Calculated properties

M06-SX run on Li3Ag3In2Al4Se12 (space group I-4, no. 82) (remark: doubtful: it includes the strain energy of another functional's geometry) finished: energy of mixing from Ag3InAl2Se6 and Li3InAl2Se6 in the I-4 structure = -3.783 meV/atom